Simulation summary

| formula | space group | system | method | remark | result |
|---|---|---|---|---|---|
| Nb2V2C3 | C2/m | - | optB88-vdW | - | density of states within about 0.4 eV of the Fermi energy 0.514 states/eV per atom |
| W3Mo5 | #229 | neutral V_Mo (next to 2 Mo and 6 W), W-rich case, periodic cell with 32 atoms | GGA-PBEsol | - | formation energy 3.24 eV |
| Pd5Ag | P4/mmm | neutral Pd vacancy (site 3 of 3), 54-atom cell, Pd-rich | GGA-PBEsol | - | formation energy 1.48 eV |
| Rb3Na2AuSb2 | #166 | - | HISS | - | calculated minimum direct energy gap 2.072 eV; hole effective mass mh* harmonically averaged over directions 0.525 m0 |
| ZrNbAlC | #187 | - | r²SCAN+rVV10 | - | density of states within about 0.4 eV of the Fermi energy 0.351 states/eV per atom |
| PdNi3Se6 | #146 | - | r²SCAN | - | unit-cell edge length a 6.206 angstrom; cell parameter along the c axis 16.26 angstrom |
| Mo2Mn3Co | #166 | - | r²SCAN+rVV10 | - | density of states within about 0.4 eV of the Fermi energy 1.099 states/eV per atom |
| Y3PdIn2Al3 | #189 | (10-10) surface, 18.5 Å thick film | GGA-PBEsol | - | density of states within about 0.2 eV of the Fermi energy 0.529 states/eV per atom |
| Fe4CoNi3 | #139 | Ag_Ni (next to 2 Co, 8 Fe and 2 Ni), 1/12 substitution | MACE-MPA-0 (machine-learned potential) | - | substitution energy 1.46 eV |
| FeCu4SeS3 | #8 | - | r²SCAN | - | net magnetization 0.44 μB per atom |
| SnPbTi2O6 | #107 | - | GW (G₀W₀@HSE06) | - | strong-absorption onset (α = 10 μm⁻¹) 3.935 eV; reflectance (589 nm) 16.88 %; refractive index at a wavelength of 589 nm 2.395; k at 589 nm 0.000; refractive index at a wavelength of 193 nm 2.940; k at 193 nm 1.038 |
| Sb2S2Te | #166 | - | r²SCAN+D3(BJ) | - | formation energy per atom -0.18 eV atom⁻¹ |
| TaSi2C3 | #119 | (100) surface, 7.9 Å thick film | r²SCAN | - | surface energy per unit area 1.95 J/m² |
| Ga5N2PAs2 | #160 | (11-20) surface, 3.6 Å thick film | HSEsol | - | E_vac − E_CBM 3.34 eV |
| NiAs-type SnCu | - | Ni_Cu, 1/16 substitution | GGA-PBEsol | - | substitution energy -0.57 eV |
| Pd2Te2SeS | - | B_Se in a sheet, 1/4 substitution | optPBE-vdW | doubtful | workfunction 6.25 eV |
| Y10Ga3Sb3 | #189 | - | r²SCAN | - | density of states within about 0.4 eV of the Fermi energy 0.641 states/eV per atom |
| TlGeF2Br | #11 | atomically thin sheet, 1L | DFT-LDA | doubtful: it includes the strain energy of another functional's geometry | formation energy per atom -1.60 eV atom⁻¹ |
| Zr7TaC4N4 | Pm | - | optB86b-vdW | - | density of states within about 0.4 eV of the Fermi energy 0.322 states/eV per atom |
| Mn3CuO4 | #69 | - | WC | doubtful: it includes the strain energy of another functional's geometry | mixing enthalpy with respect to P42/mmc CuO and P42/mmc MnO -88.79 meV per atom |
| Ca2AgN | Cmcm | (001) surface, 7.3 Å film | SG4 | doubtful: it includes the strain energy of another functional's geometry | surface energy per unit area 0.68 J/m² |
| La2Ag2Al3 | #12 | Ni_Al (5-fold site), 1/12 substitution | GGA-PBEsol | - | density of states within about 0.4 eV of the Fermi energy 0.639 states/eV per atom |
| ZrTiCu | P4/nmm | - | MACE-MPA-0 (machine-learned potential) | - | average volume per atom 17.4 Å³/atom |
| Zr3Nb2N5 | #12 | (100) surface, 4.6 Å thick film | r²SCAN | - | average distance from each atom to its closest neighbor 2.038 angstrom; film thickness t from the outermost nuclear positions 3.461 angstrom; shortest interatomic distance 1.983 angstrom |